DFT results

r2SCAN+rVV10 + transition-state theory with a kT/h prefactor predicts that V_O near the interface of SiO₂ on Si₀.₅Ge₀.₅(001), Si₀.₅Ge₀.₅ lattice-matched in plane to Si (0.9 Å into the Si0.5Ge0.5 from interface 1, total charge 0, reaction: Si-Si + HF → Si-F + H-Si) (remark: one path at one site in one model; not checked against measurements) has a decadic logarithm of the ZPVE-corrected rate constant of the reverse reaction in s⁻¹ at 125 °C of -17.4 and a decadic logarithm of the ZPVE-corrected rate constant of the reverse reaction in s⁻¹ at 400 °C of -4.8.
RPBE on rescaled r2SCAN geometries predicts that a free-standing (112) slab, 0.66 nm thick, of NbP in I4₁md (non-symmetric slab, 6 layers of atoms, niobium-terminated upper face decorated with ordered fluorine adatoms at an areal density of 3.4 nm⁻²) (remark: functionals differ widely on its moments) has a maximum atomic magnetic moment of 0.16 μB, a minimum local magnetic moment (negative if antiparallel to the largest) of -0.01 μB and a net total of the atom-resolved magnetic moments (13-atom cell) of 0.21 μB.
LAK on r2SCAN geometries gives an O atom (bonded to 2 Ga and 1 Zn; 2.89 Å from the defect) at an O vacancy (charge 0; the missing O was bonded to 2 In and 2 Ga; nearest metals Ga at 1.7 Å, In at 1.9 Å, Ga at 2.6 Å, In at 2.7 Å and Ga at 3.6 Å) in amorphous indium gallium zinc oxide with an atomic ratio of In:Ga:Zn = 2:3:1 (remark: such values missed their lab check; a learned potential made the glass) an oxygen-17 quadrupolar coupling C_Q of 5.86 MHz.
rev-vdW-DF2 predicts that the reaction Co(tmeda)Cl2* → Co(CH3N(CH3)CH2CHN(CH3)CH3)Cl2* + H* on Si-terminated CoSi2(111) precovered with 5.4 CH3 per nm² (1.49 nm² cell, tmeda: tetramethylethylenediamine) (remark: this method missed its lab check on clean surfaces' barriers; the surface itself rearranges; only an estimate, as no saddle converged) has a barrier height from the adsorbed reactant to the transition state of 1.02 eV.
r2SCAN+rVV10 predicts that a shorted capacitor of polar (Pca21) ZrO2 (001) between W(110) electrodes (8 cation planes thick, bcc W strained to fit the film, abrupt single-domain model, polarization counted from cubic fluorite, with 1 O added for each outermost cation at its top interface, polarized toward the top interface, planes counted from the interface that the polarization points away from) (remark: not checked against measurements) has a DOS at the Fermi level in cation layer 1 of 0.088 per eV per cation, a DOS at the Fermi level in cation layer 2 of 0.0059 per eV per cation, a DOS at the Fermi level in cation layer 3 of 0.00031 per eV per cation, a DOS at the Fermi level in cation layer 4 of 2.4e-05 per eV per cation, a DOS at the Fermi level in cation layer 5 of 2e-05 per eV per cation and a DOS at the Fermi level in cation layer 6 of 0.00020 per eV per cation.
DFT (PBEsol) gives zirconium grain-boundary diffusion along the CSL Σ5 (310)[001] symmetric tilt boundary in face-centred cubic copper (remark: the same calculation in r2SCAN missed its lab check) an energy of Zr in the substitutional position above its ground-state configuration there of 0.00 eV, a ΔE(Zr_Cu–V_Cu) vs. the lowest-energy Zr configuration there of 0.52 eV and an energy of the Zr interstitial/interstitialcy relative to the lowest-energy Zr configuration there of 0.24 eV.
harmonic transition-state theory on r2SCAN+rVV10//rev-vdW-DF2 gives the reaction NiCp(NO)* → Ni(NO)* + (Cp)* on Ni/Si-terminated NiSi(111) precovered with 4.3 I per nm² (1.16 nm² cell) (remark: the same calculation in rev-vdW-DF2 missed its lab check on clean surfaces' barriers; the layer rearranges into a higher form than its reference, and a lower one may exist; the saddle has no imaginary mode on a rigid slab; DFT didn't follow the whole path; the saddle is mainly another motion than the bond's breaking; may be too fast, as any rise to the separated fragments isn't counted; further bonds break past the saddle) a base-10 logarithm of the forward reaction rate constant in s⁻¹ at 200 °C of -4.8, a base-10 logarithm of the forward reaction rate constant in s⁻¹ at 300 °C of -1.8 and a base-10 logarithm of the forward reaction rate constant in s⁻¹ at 400 °C of 0.3.
HSE06 on r2SCAN geometries gives an In atom (bonded to 6 O at 2.04 to 2.58 Å) in amorphous indium gallium zinc oxide with an atomic ratio of In:Ga:Zn = 1:4:1 (defect-free quenched configuration #7) (remark: such values missed their lab check, which had only other elements; a learned potential made the glass) a C_Q(¹¹⁵In) of -230 MHz.
r2SCAN on HSE06 geometries predicts that a defect pair of a carbon-for-oxygen substitution and a lanthanum-for-hafnium substitution in m-HfO₂ (charge 0, spin 1/2, on the O site with 4 Hf at a mean 2.20 Å, about C1 symmetry, nucleus: O with 1 C at 1.40 Å and 3 Hf at 2.21 to 2.38 Å, 1.4 Å from the atom with the most spin) (remark: in a test radical the isotropic part was over 25% off the all-electron value) has a Fermi contact hyperfine coupling a_iso of ¹⁷O of -34.8 MHz and an axial component of the ¹⁷O hyperfine tensor, (A∥ − A_iso)/2 of -30.8 MHz.
RPBE on r2SCAN geometries predicts that the copper interstitial in IrSi in Pnma (remark: not checked against measurements) has a dissolution energy of Cu, referenced to bulk Cu of 1.61 eV.
r2SCAN+rVV10 predicts that a freestanding HfO₂ membrane with (111) faces and 6 cation layers, derived from the monoclinic P21/c polymorph (clean surfaces, 2 Y substituting for Hf and 1 O vacancy per 49 Å² cell, dopants in the central layers) (remark: not checked against measurements) has a ΔE_sol (host + bixbyite Y₂O₃ → doped host + monoclinic HfO₂) of 0.773 eV per Y and an abs. change in face-to-face E_vac offset (doped vs. undoped) of 0.24 eV.
HSE06 on r2SCAN geometries predicts that an O atom (bonded to 3 In; 3.58 Å from the defect) at an O vacancy with one H 2.9 Å away (charge -1; as H on metal; the missing O was bonded to 2 In, 1 Ga and 1 Zn; the metals nearest to the vacant site are Ga at 1.6 Å, In at 1.9 Å, Zn at 2.3 Å, In at 2.3 Å and Zn at 3.0 Å) in amorphous In-Ga-Zn oxide (In:Ga:Zn = 2:1:1) (remark: such values missed their lab check; a learned potential made the glass; it may ionize in a larger cell; metals trap two of the electrons, and in HSE06 such forms are almost never as stable as charge +1) has an oxygen-17 quadrupolar coupling C_Q of 4.35 MHz.
hybrid DFT (HSE06) predicts that S on C's site in 4H-SiC in P63mc (4H polytype, charge +1, spin 1/2, on the hexagonal site of C, about Cs symmetry, nucleus: Si with 3 C at 1.84 Å and 1 S at 2.31 Å, with the most spin) (remark: the isotropic part lacks core polarization) has a ²⁹Si isotropic hyperfine coupling constant of -53.4 MHz and an anisotropic ²⁹Si hyperfine constant b (A∥ = a + 2b) of -30.4 MHz.
DFT (PBEsol) gives polar orthorhombic (Pca21) HfO2 with Al on 12.5% of the cation sites and compensating vacancies on 3.12% of the O sites ((111) film at -2% biaxial strain, one quasi-random Hf28Al4O62 cell, uniform polarization reversal with the polar and spacer layers swapping roles) (remark: not checked against measurements; a more distorted form of the stress-free polar phase is lower; probably an upper bound) a transition-state energy for polarization switching, relative to the initial polar state of 12.5 meV per formula unit.
hybrid DFT (HSE06) predicts that S on O's site next to Sn on Si's site in alpha-quartz SiO2 in P3221 (charge -1, spin 1/2, about C1 symmetry) has a total oxygen spin population of 0.31 electrons, a total sulfur spin population of 0.28 electrons, a total silicon spin population of 0.01 electrons and a total tin spin population of 0.40 electrons.
r2SCAN+rVV10 predicts that Zr-doped Sr₅Ti₄O₁₃ (Ruddlesden-Popper phase, 1 Ti replaced per 2 formula units) (unstressed C2 phase) (remark: not checked against measurements) has a relative contribution of O orbitals to the VB edge of 0.98 and a normalized projection of the CBM onto Ti atoms of 0.95.